Simulation summary

According to r²SCAN, AgCu2Al2In2 (Amm2) has an average distance from In to its 12 nearest neighbors of 2.988 Å.
According to r²SCAN, Ag5In3 (#38) has an average distance from In to its 12 nearest neighbors of 3.022 Å.
According to GGA-PBEsol, AgCo2Cu4In3 (#38) has an average distance from In to its 12 nearest neighbors of 2.943 Å.
At the r²SCAN level, Bi6Ga5In (#12) shows an average distance from In to its 12 nearest neighbors of 3.367 Å and an average distance from Ga to its 12 nearest neighbors of 3.362 Å.
According to r²SCAN, ordered Hf2In0.25Ga0.75C (#44) has an average distance from In to its 12 nearest neighbors of 3.165 Å.
At the r²SCAN level, Ga2GeIn2Lu3Ni (#38) shows an average distance from In to its 12 nearest neighbors of 3.028 Å.
According to r²SCAN, Pd4Cu3In2 (C2/m) has an average distance from In to its 12 nearest neighbors of 2.781 Å.
According to r²SCAN, Ag7In3 (#12) has an average distance from In to its 12 nearest neighbors of 2.984 Å.
At the r²SCAN level, Ag8Ga2In (#8) shows an average distance from In to its 12 nearest neighbors of 2.951 Å and an average distance from Ga to its 12 nearest neighbors of 2.899 Å.